First-principles data

r²SCAN+rVV10 gives GaIrS<sub>3</sub> in P2<sub>1</sub>/m (at 600 K) a median free path ℓ of the phonons that carry heat of 49 nm, a median speed of heat-carrying phonons of 2.5 km s⁻¹ and a median phonon lifetime (heat-carrying modes) of 16 ps.

r²SCAN+rVV10 predicts that Ag<sub>2</sub>SiTe<sub>3</sub> in Cmc2<sub>1</sub> (at 300 K) has a median free path ℓ of the phonons that carry heat of 27 nm, a median speed of heat-carrying phonons of 1.4 km s⁻¹ and a median phonon lifetime (heat-carrying modes) of 21 ps.

DFT-r2SCAN gives orthorhombic CaZrO<sub>3</sub> (at 600 K) a median free path ℓ of the phonons that carry heat of 11 nm, a median speed of heat-carrying phonons of 3.7 km s⁻¹ and a median phonon lifetime (heat-carrying modes) of 2.5 ps.

r²SCAN+U predicts that TlMnF4 in C2/c (at 300 K) has a median free path ℓ of the phonons that carry heat of 1.2 nm, a median speed of heat-carrying phonons of 1.4 km s⁻¹ and a median phonon lifetime (heat-carrying modes) of 0.86 ps.

r²SCAN+U predicts that MgNiF<sub>6</sub> in R-3 (at 300 K) has a median free path ℓ of the phonons that carry heat of 37 nm, a median speed of heat-carrying phonons of 3.4 km s⁻¹ and a median phonon lifetime (heat-carrying modes) of 10 ps.

r²SCAN+U predicts that MgMn<sub>2</sub>(PO<sub>4</sub>)<sub>2</sub> in P-1 (at 300 K) has a median free path ℓ of the phonons that carry heat of 26 nm, a median speed of heat-carrying phonons of 3.4 km s⁻¹ and a median phonon lifetime (heat-carrying modes) of 6.7 ps.

DFT-r2SCAN predicts that YBi<sub>2</sub>O<sub>4</sub>Br in P4/mmm (at 600 K) has a median free path ℓ of the phonons that carry heat of 15 nm, a median speed of heat-carrying phonons of 2.2 km s⁻¹ and a median phonon lifetime (heat-carrying modes) of 6.8 ps.

DFT-r2SCAN predicts that Sc<sub>4</sub>Ti<sub>3</sub>O<sub>12</sub> in P1 (at 300 K) has a median free path ℓ of the phonons that carry heat of 17 nm, a median speed of heat-carrying phonons of 4.4 km s⁻¹ and a median phonon lifetime (heat-carrying modes) of 3.9 ps.

DFT-r2SCAN gives LiSiON in Pca21 (at 300 K) a median free path ℓ of the phonons that carry heat of 73 nm, a median speed of heat-carrying phonons of 5.1 km s⁻¹ and a median phonon lifetime (heat-carrying modes) of 12 ps.

DFT-r2SCAN predicts that GeS2 in I-42d (at 300 K) has a median free path ℓ of the phonons that carry heat of 37 nm, a median speed of heat-carrying phonons of 2.1 km s⁻¹ and a median phonon lifetime (heat-carrying modes) of 16 ps.

DFT-r2SCAN gives t-AlF<sub>3</sub> (at 600 K) a median free path ℓ of the phonons that carry heat of 3.3 nm, a median speed of heat-carrying phonons of 3.3 km s⁻¹ and a median phonon lifetime (heat-carrying modes) of 0.92 ps.

r²SCAN+rVV10 predicts that SrCaSb in I4/mmm (at 300 K) has a median free path ℓ of the phonons that carry heat of 18 nm, a median speed of heat-carrying phonons of 2.4 km s⁻¹ and a median phonon lifetime (heat-carrying modes) of 8.9 ps.

DFT-r2SCAN gives inverse spinel CuGa2O4 in Imma (at 300 K) a median free path ℓ of the phonons that carry heat of 150 nm, a median speed of heat-carrying phonons of 3.8 km s⁻¹ and a median phonon lifetime (heat-carrying modes) of 34 ps.

DFT-r2SCAN predicts that BaMgO<sub>2</sub> in P3<sub>1</sub>21 (at 600 K) has a median free path ℓ of the phonons that carry heat of 29 nm, a median speed of heat-carrying phonons of 2.7 km s⁻¹ and a median phonon lifetime (heat-carrying modes) of 10 ps.

DFT-r2SCAN gives Na2CeS3 in C2/m (at 300 K) a median free path ℓ of the phonons that carry heat of 17 nm, a median speed of heat-carrying phonons of 2.3 km s⁻¹ and a median phonon lifetime (heat-carrying modes) of 6.8 ps.

DFT-r2SCAN gives SrMg2CrN4 in Pmn21 (at 300 K) a median free path ℓ of the phonons that carry heat of 65 nm, a median speed of heat-carrying phonons of 3.3 km s⁻¹ and a median phonon lifetime (heat-carrying modes) of 18 ps.

r²SCAN+U predicts that olivine MgCoSiO<sub>4</sub> (at 600 K) has a median free path ℓ of the phonons that carry heat of 13 nm, a median speed of heat-carrying phonons of 3.9 km s⁻¹ and a median phonon lifetime (heat-carrying modes) of 3.2 ps.

r²SCAN+rVV10 gives Pt<sub>2</sub>Te<sub>3</sub> in R-3m (at 600 K) a median free path ℓ of the phonons that carry heat of 22 nm, a median speed of heat-carrying phonons of 1.7 km s⁻¹ and a median phonon lifetime (heat-carrying modes) of 11 ps.

r²SCAN+rVV10 gives RbAuTe in Pmma (at 300 K) a median free path ℓ of the phonons that carry heat of 5.3 nm, a median speed of heat-carrying phonons of 1.1 km s⁻¹ and a median phonon lifetime (heat-carrying modes) of 5.6 ps.

DFT-r2SCAN predicts that Cu<sub>2</sub>MgMnS<sub>4</sub> in I-42m (at 300 K) has a median free path ℓ of the phonons that carry heat of 110 nm, a median speed of heat-carrying phonons of 2.5 km s⁻¹ and a median phonon lifetime (heat-carrying modes) of 39 ps.

r²SCAN+U gives MnSnO<sub>4</sub> in I-4m2 (at 600 K) a median free path ℓ of the phonons that carry heat of 16 nm, a median speed of heat-carrying phonons of 3.3 km s⁻¹ and a median phonon lifetime (heat-carrying modes) of 3.9 ps.

DFT-r2SCAN gives β-Na<sub>2</sub>S<sub>2</sub> in P6<sub>3</sub>/mmc (at 300 K) a median free path ℓ of the phonons that carry heat of 6.2 nm, a median speed of heat-carrying phonons of 2.5 km s⁻¹ and a median phonon lifetime (heat-carrying modes) of 2.6 ps.

DFT-r2SCAN predicts that Y<sub>3</sub>C<sub>4</sub> in P4/mnc (at 300 K) has a median free path ℓ of the phonons that carry heat of 36 nm, a median speed of heat-carrying phonons of 3.4 km s⁻¹ and a median phonon lifetime (heat-carrying modes) of 10 ps.

DFT-r2SCAN gives Ca2GaTaO6 in P21/c (at 300 K) a median free path ℓ of the phonons that carry heat of 32 nm, a median speed of heat-carrying phonons of 3.4 km s⁻¹ and a median phonon lifetime (heat-carrying modes) of 8.0 ps.